Calculated properties

Mg at the Σ9 (114)[1-10] symmetric tilt grain boundary in bcc W (substituting for W, 2.35 solute atoms per nm²) was studied in DFT-r2SCAN, where its shortest Mg–W interatomic distance equals 2.79 Å, its Q_Bader of solute Mg equals 1.60 e and its expansion normal to the boundary relative to the clean boundary equals 0.04 Å.